First-principles data

## the reaction Ru(C6H6)(chd)* → Ru(chd)* + C6H6* on Ru(10-15) precovered with 5.9 NH per nm², 1.69 nm² cell, chd: 1,3-cyclohexadiene
RPBE//rev-vdW-DF2 results
remark: the layer rearranges into a higher form than its reference, and a lower one may exist; the search may have missed a lower arrangement of the layer; the reactant is unbound in this method, so this means little
intrinsic activation energy of the surface step, from the adsorbed reactant: 0.64 eV

## OH-terminated α-cristobalite SiO2(101), 4.9 single SiOH/nm², reaction O-Fe(iPr-amd)* + H2 → O-FeH* + HiPr-amd (co-reactant's ligand exchange; following O-H* + Fe(iPr-amd)2 → O-Fe(iPr-amd)* + HiPr-amd; the grafted Fe is bonded to one O and one OH of the surface; iPr-amd = N,N'-diisopropylacetamidinato), 1.63 nm² supercell
transition-state theory on ωB97M-V//r2SCAN+rVV10 results
remark: r2SCAN+rVV10 missed its lab check on barriers; a lower path may exist; the products lie above the transition state
log10 of the rate in s⁻¹ per unoccupied site for gas-phase reactant at 1 Torr crossing the barrier at 100 °C: -6.9
log10 of the rate in s⁻¹ per unoccupied site for gas-phase reactant at 1 Torr crossing the barrier at 200 °C: -4.6
log10 of the rate in s⁻¹ per unoccupied site for gas-phase reactant at 1 Torr crossing the barrier at 300 °C: -3.1
log10 of the rate in s⁻¹ per unoccupied site for gas-phase reactant at 1 Torr crossing the barrier at 400 °C: -2.1

## Mo3Si (space group Pm-3n), O atoms dispersed at random in the lattice interstices, defect-to-lattice-site ratio 6.2:100, frozen ions, orientationally averaged
LDA + Kubo-Greenwood on PBEsol geometries results
remark: not checked against measurements; the interstitials may not be on their most stable site; another site could change it twofold or more; not fully relaxed
electrical resistivity in the T → 0 limit: 70.4 μΩ-cm
residual electrical resistivity normalized by defect concentration: 11 μΩ cm per % of sites

## freestanding rutile-type GeO2 (P42/mnm) nanosheet with (101) faces and a thickness of 6 cation layers, p(2×1), 1 × (3 O → 2 N) per face per 46 Å² cell
one-shot HSE06 on r2SCAN+rVV10 orbitals and geometries results
remark: this method missed its lab check; the k-mesh can miss a band edge
ionization energy (IE) from the bulk VBM to the mean vacuum level of the two faces: 9.12 eV

## H diffusion toward the bulk at the Cu(100) surface, 9 H per cell (15.4 nm⁻²), the most weakly bound one diffusing from its most stable site in the first 2.15 Å to the most stable site 2.15–4.3 Å below the surface while the others stay on the surface, no tunneling
BEEF-vdW + harmonic transition-state theory on rescaled rev-vdW-DF2 geometries and vibrations results
remark: not checked against measurements; a host atom moved far off its site; metastable, as a structure with another adatom moved lies lower; the saddle leads to a state with another adatom moved
log₁₀(k/s⁻¹) at 200 °C: 4.9
log₁₀(k/s⁻¹) at 300 °C: 6.3
log₁₀(k/s⁻¹) at 400 °C: 7.2

## zircon-type HfSiO4, yttrium atom occupying a hafnium lattice site paired with a boron atom occupying a silicon lattice site, charge -1, spin 1/2, about Cs symmetry, nucleus: O with 1 Si at 1.63 Å and 2 Hf at 2.12 to 2.24 Å, 4.56 Å from the atom with the most spin, mean of 2 alike
r2SCAN on HSE06 geometries results
remark: the sign means little, as η is near 1
¹⁷O quadrupolar coupling constant CQ: -2.58 MHz

## splitting of surface-bound Si2H6 into adsorbed SiH3SiH2 and one hydrogen adatom on the silicon-terminated (10-12) face of NbSi2 precovered with 9.1 chlorine atoms per square nanometer, supercell area of 1.53 nm²
RPBE//rev-vdW-DF2 results
remark: the layer has a lower arrangement that the search missed; the surface itself rearranges; counts from the reactant's rearranged layer; the top may be too high, as its layer is in a higher form than the reactant's; the search may have missed a lower arrangement of the layer; may include a further rebuilding of the surface; the barrier may be far too high, as the top wasn't joined to the reactant; getting through the layer probably has a higher barrier; no saddle, as the path falls straight to the products
highest energy on the proposed pathway, relative to the vapor-phase reactant: 2.01 eV

## reaction Cu(dmap)2* → Cu(CH3N(CH3)CH2C(CH3)O)(dmap)* + H* on Al-terminated θ-CuAl2(001) precovered with 16.4 H per nm², 1.83 nm² cell, dmap: 1-dimethylamino-2-propoxide
harmonic transition-state theory on rev-vdW-DF2 results
remark: this method missed its lab check on clean surfaces' barriers; the saddle has no imaginary mode on a rigid slab; the surface itself rearranges; the layer rearranges into a higher form than its reference, and a lower one may exist; may include a further rebuilding of the surface; may be too fast, as any rise to the separated fragments isn't counted
log10(sr) at 300 °C, with sr the reactive sticking coefficient without blocking by the layer: 0.0